binary-encounter-Bethe (BEB) theory on Hartree-Fock orbitals with an ωB97M-V threshold gives gaseous WOCl4(py) (name: tetrachlorooxo(pyridine)tungsten) (remark: not checked against measurements) an electron-impact ionization rate coefficient (Maxwellian electrons, kT = 2 eV) of 3.9e-16 m³/s, an electron-impact ionization rate coefficient (Maxwellian electrons, kT = 3 eV) of 3.9e-15 m³/s, an electron-impact ionization rate coefficient (Maxwellian electrons, kT = 5 eV) of 3e-14 m³/s and an electron-impact ionization rate coefficient (Maxwellian electrons, kT = 10 eV) of 1.7e-13 m³/s.